Simulation summary

## the intermediate in the aqueous cleavage of the Ge-Si bond of GeH2(SiH3)-SiH3 (a cluster model of SiGe) by OH⁻, 6 further explicit waters, etchant at 1 mol/L, direct path with no adduct; at this point: with the bond broken and a new group on the center
ωB97M-V/SMD//B3LYP-D4 results
IAO atomic charge at the Ge centre: 0.64 e
intrinsic atomic orbital (IAO) charge of the departing silicon: -0.28 e
WBI of the newly formed Ge–O bond: 0.71

## intermediate in the aqueous cleavage of the Ge-Ge bond of GeH(OH)2-GeH3 (a cluster model of germanium) by water (helped by H3PO4), 3 further explicit waters, etchant at 1 mol/L, direct path with no adduct; at this point: with the bond broken and a new group on the center
ωB97M-V/SMD//B3LYP-D4 results
IAO atomic charge at the Ge centre: 1.51 e
intrinsic atomic orbital (IAO) charge of the departing germanium: -0.36 e

## third transition state in the aqueous cleavage of the Ge-Ge bond of GeH(GeH3)(OH)-GeH3 (a cluster model of germanium) by F⁻ with NH4⁺, 3 further explicit waters, etchant at 1 mol/L, its parts already together, direct path with no adduct; at this point: H transfer
ωB97M-V/SMD//B3LYP-D4 results
IAO atomic charge at the Ge centre: 1.05 e
intrinsic atomic orbital (IAO) charge of the departing germanium: -0.13 e

## second intermediate of Ge–Si bond hydrolysis assisted by NH3 in GeH(OH)2–SiH3 (SiGe cluster model) in aqueous solution, 3 further explicit waters, etchant at 1 mol/L, associative path; at this point: with the bond broken and a new group on the center
ωB97M-V/SMD//B3LYP-D4 results
IAO atomic charge at the Ge centre: 1.48 e
intrinsic atomic orbital (IAO) charge of the departing silicon: -0.29 e

## TS-2 of aqueous OH⁻ attack, with N(CH3)4⁺, cleaving the Ge–Si bond in GeH(SiH3)2-SiH3, a SiGe cluster model, 3 further explicit waters, etchant at 1 mol/L, its parts already together, direct path with no adduct; at this point: H transfer
ωB97M-V/SMD//B3LYP-D4 results
IAO atomic charge at the Ge centre: 0.46 e
intrinsic atomic orbital (IAO) charge of the departing silicon: 0.03 e

## second transition state in the aqueous cleavage of the Ge-Ge bond of Ge(GeH3)(OH)2-GeH3 (a cluster model of germanium) by water, 6 further explicit waters, in pure water, direct path with no adduct; at this point: H transfer
ωB97M-V/SMD//B3LYP-D4 results
IAO atomic charge at the Ge centre: 1.32 e
intrinsic atomic orbital (IAO) charge of the departing germanium: -0.14 e

## intermediate in the aqueous cleavage of the Ge-Ge bond of Ge(OGeH3)(GeH3)2-GeH3 (a cluster model of germanium under its native oxide) by OH⁻, 3 further explicit waters, etchant at 1 mol/L, direct path with no adduct; at this point: with the bond broken and a new group on the center
ωB97M-V/SMD//B3LYP-D4 results
remark: a structure keeps a stray imaginary mode
IAO atomic charge at the Ge centre: 0.89 e
intrinsic atomic orbital (IAO) charge of the departing germanium: -0.40 e

## second intermediate in the aqueous cleavage of the Ge-Ge bond of Ge(GeH3)(OH)2-GeH3 (a cluster model of germanium) by HF, 4 further explicit waters, etchant at 1 mol/L, associative path; at this point: with the bond broken and a new group on the center
ωB97M-V/SMD//B3LYP-D4 results
IAO atomic charge at the Ge centre: 1.39 e
intrinsic atomic orbital (IAO) charge of the departing germanium: -0.37 e
WBI of the newly formed Ge–F bond: 0.61